DFT results

Q: What does r2SCAN+rVV10 give for the (001) surface plane of Hf-Cu compound HfCu (space group P4/nmm)?
A: The surface energy γ is 2.08 J/m².

Q: What does r2SCAN meta-GGA give for the (10-11) surface of Sc2TeO6 (space group P321) (remark: may be polar)?
A: The surface energy γ is 1.35 J/m².

Task: estimate the r2SCAN meta-GGA result for the (10-1) surface plane of lanthanum gallium telluride (La$_{4}$GaTe$_{3}$) (space group P2/c).
Answer: surface energy γ 0.54 J/m²

Q: What does r2SCAN meta-GGA give for the (110) surface plane of half-Heusler TiPtGe (space group F-43m)?
A: The surface energy γ is 2.13 J/m².

Q: What does r2SCAN+rVV10 give for the (10-11) surface of Ta8Ir (space group R-3)?
A: The surface energy γ is 3.30 J/m².

Q: What does r2SCAN meta-GGA give for the (100) surface plane of defect chalcopyrite mercury gallium selenide?
A: The surface energy γ is 0.40 J/m².

Task: estimate the r2SCAN meta-GGA result for the (101) surface of CuInSnSe4 (space group Imma).
Answer: surface energy γ 0.37 J/m²

Q: What does r2SCAN+U give for the (210) surface plane of NiV$_{2}$O$_{6}$ (nickel metavanadate) (space group P4$_{2}$/mnm) (remark: perhaps lowered by a distortion)?
A: The surface energy γ is 0.61 J/m².

Q: What does DFT (PBEsol) give for the (112) surface of Pd3AgBi (space group P21/m)?
A: The surface energy γ is 1.13 J/m².

Task: estimate the r2SCAN+rVV10 result for the (013) surface plane of ruthenium silicide (Ru$_{2}$Si) (space group Pnma).
Answer: surface energy γ 2.65 J/m²

Task: estimate the r2SCAN meta-GGA result for the (101) surface plane of BeHgSi$_{2}$As$_{4}$ (space group I-4) (remark: may be polar).
Answer: surface energy γ 0.81 J/m²

Task: estimate the r2SCAN meta-GGA result for the (01-12) surface plane of Ga-Sn-Bi compound GaSn$_{2}$Bi (space group R3m).
Answer: surface energy γ 0.53 J/m²

Q: What does r2SCAN meta-GGA give for the (201) surface plane of B20 cobalt monosilicide (space group P2$_{1}$3) (NSP calculation)?
A: The surface energy γ is 2.27 J/m².

Task: estimate the r2SCAN+rVV10 result for the (100) surface plane of double perovskite strontium aluminum niobate.
Answer: surface energy γ 1.58 J/m²

Task: estimate the r2SCAN+U result for the (101) surface plane of CuV$_{2}$O$_{6}$ (copper metavanadate) (space group P-1).
Answer: surface energy γ 0.45 J/m²

Task: estimate the r2SCAN meta-GGA result for the (110) surface plane of melilite-type Ba$_{2}$ZnGe$_{2}$O$_{7}$.
Answer: surface energy γ 0.98 J/m²